Computed values

r2SCAN+rVV10 gives a surface Ru atom (bonded to 9 Ru, and to S of the adsorbate; 1.2 Å below the adsorbate-free surface's top heavy atom) beside intact adsorbed MeSH on (2×2)-O_hcp/Ru(0001) at θ_O = 0.25 (θ = 0.99 nm⁻²) a shortest Ru–Ru bond length of 2.59 Å, a longest Ru-Ru bond distance of 2.72 Å and a length of the Ru-S bond to the adsorbed species of 2.39 Å.